DFT results

Formula; Space group; Functional; Remark; ΔHf [eV per atom]
AgAlAsAuS4; P1; DFT-PBEsol; -; -0.3
strontium zirconium lead oxide Sr2ZrPbO6; P2_1/c; DFT-PBEsol; -; -2.6
intermetallic SrNiCuZn; R3m; DFT-r2SCAN; -; -0.2
RhPSe; P213; vdW-DF2; -; -0.5
Br6CdRbSb; P312; DFT-r2SCAN; -; -1.2
Hg4SeTe4Zn; R3m; N12; -; -0.2
Ga5AlP2Sb4; P3m1; rSCAN; doubtful: it includes the strain energy of another functional's geometry; -0.3
cesium bismuth fluoride CsBiF4; P4/mmm; SevenNet-l3i5 (machine-learned potential); -; -2.6